DFT results

Within DFT (PBEsol), KTlIn2ICl3 in Pm is found to have a mean electronic relative permittivity of 5.465 and a long-wavelength refractive index (mean over directions) of 2.338.
Zr3Co2Cu3 in P-62m (-0.75% uniaxial strain along [0001]) was studied in r2SCAN meta-GGA, where its density of states within about 0.2 eV of the Fermi level equals 0.826 states/eV per atom, its energy relative to the unstrained cell equals 0.133 meV/atom and its uniaxial stress, positive in tension equals -0.728 GPa.
SrPbMgH6 in P3m1 (+2.4% shear strain between [0001] and [1-100]) was studied in SCAN0, where its onset of strong absorption (10 per μm) equals 4.438 eV, its reflectance at 589 nm equals 17.20 %, its refractive index at 589 nm equals 2.418, its extinction coefficient at 589 nm equals 0.000, its refractive index at 193 nm equals 1.995 and its extinction coefficient at 193 nm equals 2.132.
Zn2GaAl in C2/m (-2.4% biaxial strain in the (001) plane) was studied in PET-MAD-S 1.6 (machine-learned potential), where its volume equals 15.2 Å³ per atom.